Calculated properties

gaseous Ni(CO)2(PMe3)⁻, doublet, anion of: dicarbonyl(trimethylphosphine)nickel by ωB97X-D3(BJ) → Hirshfeld charge on the Ni atom -0.28 e, Hirshfeld charge on each carbonyl ligand -0.33 e, Hirshfeld charge on the trimethylphosphine ligand -0.05 e, Hirshfeld spin population on the Ni atom 0.14, Hirshfeld spin population on each carbonyl ligand 0.34, Hirshfeld spin population on the trimethylphosphine ligand 0.18